Simulation summary

Formula	System	Functional	Remark	Result
freestanding (010)-oriented monoclinic HfO2 (P21/c) thin film with a thickness of 6 cation layers	biaxial strain ε = -3%, bare surfaces	r2SCAN on r2SCAN+rVV10 geometries	not checked against measurements	surface energy (mean of both faces, relative to the equally strained crystal) 1.57 J/m²; energy relative to the bulk monoclinic (P21/c) phase without strain 476.7 meV per cation; energy of the equally strained crystal that it was cut from relative to the bulk monoclinic (P21/c) phase without strain 70.5 meV per cation; magnitude of the difference between its faces' vacuum levels 0.00 eV
a free-standing (112) film of 8 cation layers cut from tetragonal (P42/nmc) ZrO2	indexed on a 3.6 × 3.6 × 5.2 Å cell, at +1.5% biaxial strain, bare	one-shot HSE06 on r2SCAN+rVV10 orbitals and geometries	not checked against measurements; it may have no barrier to the lower form; only metastable	surface energy (mean of both faces, relative to the equally strained crystal) 1.54 J/m²; energy relative to the bulk monoclinic (P21/c) phase without strain 571.1 meV per cation